Simulation summary

[RPBE] chlorine impurity at the CSL Σ3 (112)[1-10] symmetric tilt boundary in face-centred cubic copper, 1 solute atom per 0.63 nm² (remark: only its sign in r2SCAN was checked against measurements): Rice-Wang change in cleavage work per impurity atom (negative when embrittling), impurity at its minimum-energy site on either cleaved surface = -3.23 eV